DFT results

Ga2LaZn4 [Cmmm] by GGA-PBEsol → mean atomic volume 17.5 Å3/atom
Co2Cu5Ni5 [C2/m] by PET-OMat-S (machine-learned potential) → mean atomic volume 11.2 Å3/atom
As3GaIn3N [R3m] by GFN1-xTB (tight binding) → mean atomic volume 23.8 Å3/atom
Pt2Ta3 [I4/mmm] by TM → mean atomic volume 16.8 Å3/atom
half-Heusler PtSbTb by r2SCAN meta-GGA → mean atomic volume 23.9 Å3/atom
Mn4CuC2As [P-6m2] by GGA-PBEsol → mean atomic volume 10.6 Å3/atom
Al3Rh5 [Cmmm] by GGA-PBEsol → mean atomic volume 13.4 Å3/atom
AgAlHg2S4 [I-42m] by GGA-PBEsol → mean atomic volume 23.0 Å3/atom
TlCuTiTe3 [P21/m] by GGA-PBEsol → mean atomic volume 26.0 Å3/atom
half-Heusler GePtTi by optB88-vdW → mean atomic volume 18.1 Å3/atom
Be2S4Se3Zn5 [R3m] by PET-MAD-S 1.6 (machine-learned potential) → mean atomic volume 19.4 Å3/atom
HfTaAg [P4/nmm] by r²SCAN+SOC → mean atomic volume 18.8 Å3/atom
TiNbW2Al12 [Pmmm] by GGA-PBEsol → mean atomic volume 15.2 Å3/atom
ScTa2Ga4 [I4/mmm], -1.5% biaxial strain in the (001) plane by r2SCAN meta-GGA → mean atomic volume 16.7 Å3/atom
Be2Hg5S8Zn [C2] by SG4 → mean atomic volume 21.1 Å3/atom
Fe8Hf3Ti [R3m], -0.75% (10-10) biaxial strain by PET-OMat-S (machine-learned potential) → mean atomic volume 13.6 Å3/atom
Mg3Pb3SSe5 [P3m1] by HSE06 hybrid DFT → mean atomic volume 24.3 Å3/atom
As2HfPb2Zr3 [P-3m1], P-3m1 configuration, 17% heteroatomic pairs by GGA-PBEsol → mean atomic volume 22.1 Å3/atom
Au2GeP4Sn [I-42m] by GGA-PBEsol → mean atomic volume 21.7 Å3/atom
In3PAs2 [Imm2] by GGA-PBEsol → mean atomic volume 27.2 Å3/atom
Ruddlesden-Popper Ca3O7Ti2 by PET-OMAD-S (machine-learned potential) → mean atomic volume 11.7 Å3/atom
S7Y2Zr2 [Fd-3m] by MS0 → mean atomic volume 23.7 Å3/atom
Ta4Ir5P5 [I-4] by HSE06 hybrid DFT → mean atomic volume 17.7 Å3/atom
ScCr4C4 [I4/m] by r2SCAN meta-GGA → mean atomic volume 10.3 Å3/atom